tetragonal InSr4P in P4/mmm was studied in DFT (r2SCAN), where its mean imaginary part of the interband dielectric function from 800 to 2500 nm equals 7.5.
Ba3Lu4O9 in R3 was studied in r2SCAN shifted to the HSE06 gap, where its energy at which direct absorption first reaches 1 per micrometre equals 5.06 eV, its calculated absorption threshold measured from the band-gap energy equals 0.06 eV, its energy at which direct absorption first reaches 10 per micrometre equals 5.56 eV, its α at 589 nm (direct transitions only) equals 0.00 per μm and its ideal solar cell efficiency η (thickness L = 0.5 μm, direct absorption) equals 0.0 %.
gamma′-GaSe in R-3m was studied in r2SCAN+rVV10, where its ΔE(VB1–VB2) equals 1.30 eV.
hexagonal Bi2NiSc6 in P-62m was studied in DFT (r2SCAN), where its atomic volume equals 22.9 A^3/atom.
Within DFT (r2SCAN), tetragonal CoLa2BaS5 in I4/mcm is found to have an elastic shear modulus of 35.1 GPa, a Young's modulus (Y) of 88.8 GPa, a Poisson coefficient of 0.26, a mass density of 4.86 g/cc, a bulk modulus −V(∂P/∂V) of 62.8 GPa and a Ranganathan–Ostoja-Starzewski anisotropy index of 0.05.
triclinic C12H24Cl2N4NiO18Sr2 in P-1 was studied in r2SCAN+U+rVV10 shifted to the HSE06 gap, where its n (λ = 589 nm, E at 31° to b) equals 1.55, its RI at 589 nm (vibration direction 43° from a) equals 1.71 and its 589 nm refractive index for polarization 18° off the c-axis equals 1.77.
trigonal RhSr2C2 in P-3m1 was studied in DFT (r2SCAN), where its Bader partial charge averaged over Sr sites equals 1.35 e, its Bader partial charge averaged over Rh sites equals -0.94 e and its Bader partial charge averaged over C sites equals -0.88 e.
CaBiCrO5 in Pbca was studied in r2SCAN+U, where its mean Bader atomic volume of calcium equals 11.9 Å³, its mean Bader atomic volume of bismuth equals 21.2 Å³, its mean Bader atomic volume of chromium equals 7.6 Å³ and its mean Bader atomic volume of oxygen equals 15.2 Å³.
Within DFT (r2SCAN), tetragonal ScAgTl2F6 in I4/m is found to have an E_above_hull of 0.0 meV/atom, an E_coh per atom of 4.36 eV atom⁻¹, a mass density of 6.63 g/cc and a formation enthalpy with spin-orbit coupling of -2.688 eV atom⁻¹.
Within r2SCAN+rVV10, rhombohedral Bi2AuBa4 in R-3m is found to have a Bader partial charge averaged over Ba sites of 1.20 e, a Bader partial charge averaged over Au sites of -1.14 e and a Bader partial charge averaged over Bi sites of -1.83 e.
Within hybrid DFT (HSE06), RbWOBr4 in C2/m is found to have a max abs(m) in W atomic spheres of 0.41 μB.
Within DFT (r2SCAN), Mg5Au in Cmcm is found to have a Drude plasma frequency of 5.98 eV, an RMS Fermi velocity of 8.71 ×10⁵ m/s, a bulk resistivity × electron mean free path of 12.8 ×10⁻¹⁶ Ω m², a minimum plasma frequency of 5.26 eV, a highest plasma frequency ωp in any direction of 6.76 eV and a product of resistivity and electron mean free path along the most favourable axis of 10.3 ×10⁻¹⁶ Ω m².
rutile MgF2 in P42/mnm was studied in DFT (r2SCAN), where its occupation n_2p per F atom equals 5.8 and its VBM-referenced center of mass of the occupied F 2p partial DOS equals -1.60 eV.
orthorhombic Rh2Sc3Si3 in Cmcm was studied in DFT (r2SCAN), where its R at λ = 450 nm equals 47 %, its R at λ = 550 nm equals 44 %, its R at λ = 633 nm equals 49 % and its R at λ = 650 nm equals 49 %.
Within DFT (r2SCAN), tetragonal Pt2LaGe3 in I4/mmm is found to have an occupation n_4s per Ge atom of 1.4, a mean energy of the filled germanium 4s states measured from the Fermi level of -8.96 eV, an occupation n_4p per Ge atom of 2.7 and a mean energy of the filled germanium 4p states measured from the Fermi level of -3.65 eV.
Within DFT (r2SCAN), tetragonal CuMnY2C in P4/mmm is found to have a mean Bader atomic volume of yttrium of 16.1 Å³, a mean Bader atomic volume of manganese of 17.8 Å³, a mean Bader atomic volume of copper of 28.2 Å³ and a mean Bader atomic volume of carbon of 15.2 Å³.